We ran PBEsol+DMFT on W substituting for V (8-fold site) in V3Mn4Si (R-3m) (1 in 12) and found that its maximum PM-phase persistent d-shell moment is 0.292 μ_B and its largest instantaneous d-shell magnetic moment is 1.892 μ_B. We ran PBEsol+DMFT on NiPSe3 (R-3) (remark: not the ground state) and found that its maximum PM-phase persistent d-shell moment is 1.799 μ_B and its largest instantaneous d-shell magnetic moment is 1.866 μ_B. We ran PBEsol+DMFT on L10 PtV and found that its maximum PM-phase persistent d-shell moment is 0.295 μ_B, its largest instantaneous d-shell magnetic moment is 1.927 μ_B and its quasiparticle mass enhancement factor m*/m_b is 1.364. When the B_C defect (site 2 of 2) in Ti4C3O (Cmmm) (1 out of 12) is calculated with PBEsol+DMFT, the maximum PM-phase persistent d-shell moment is 0.062 μ_B and the largest instantaneous d-shell magnetic moment is 1.505 μ_B. When the (110) surface of MnGaB (Cmmm) (5.5 Å film) is calculated with PBEsol+DMFT, the maximum PM-phase persistent d-shell moment is 2.557 μ_B and the largest instantaneous d-shell magnetic moment is 2.969 μ_B. When a (0001)-oriented surface of Cr-Al compound CrAl3 (P6_3/mmc) (d_slab = 6.8 Å) is calculated with PBEsol+DMFT, the maximum PM-phase persistent d-shell moment is 2.695 μ_B and the largest instantaneous d-shell magnetic moment is 3.162 μ_B. We ran PBEsol+DMFT on the (100) surface of CaMnSb2 (P4/nmm) (4.3 Å film) (remark: not the ground state) and found that its maximum PM-phase persistent d-shell moment is 3.670 μ_B and its largest instantaneous d-shell magnetic moment is 3.785 μ_B. We ran PBEsol+DMFT on a film with its surfaces parallel to the (001) planes of La-Pd-Sn compound LaPd4Sn6 (roughly 10 angstroms thick, using the ordered phase's crystallographic axes) and found that its maximum PM-phase persistent d-shell moment is 0.000 μ_B, its largest instantaneous d-shell magnetic moment is 0.684 μ_B and its quasiparticle mass enhancement factor m*/m_b is 1.004.